Simulation summary

Calculations on Ca3SnF2 in Cmcm with r²SCAN + spin-orbit coupling (remark: The undoped crystal's own electrons and holes change the coefficient by 10 μV/K or more up to 10¹⁸ per cm³ at 900 K, and the second set's often at heavier doping and lower temperature too. Those values hang on the gap, and on giving electrons and holes the same relaxation time. r2SCAN usually makes a gap too narrow. HSE06 gives these bands a gap of 1.39 eV) yield a S (undoped, τ ∝ 1/DOS, 600 K) of -681 μV/K and a S (undoped, τ ∝ 1/DOS, 900 K) of -490 μV/K.
Calculations on YNbO4 in P2/c with DFT (r2SCAN) yield a formation energy per atom of -3.46 eV atom⁻¹.